{"formula": "4H-SiC", "case": "point defect Ga_C, 4H phase, C h-site, charge state 0, spin moment 1 μ_B per defect, defect density 1e20 cm^-3, averaged over crystal directions", "xc": "r2SCAN + T-matrix and Boltzmann transport", "remark": "this method missed its lab check; leaves out scattering by the defect's spin or reorientation; rough, as its electronic state depends on the k-points", "κ_lat at 300 K with boundary scattering (L = 20 nm) [W/(m K)]": 21.8, "κ_lat at 300 K with boundary scattering (L = 100 nm) [W/(m K)]": 40.6, "κ_lat at 300 K with boundary scattering (L = 1000 nm) [W/(m K)]": 62.7}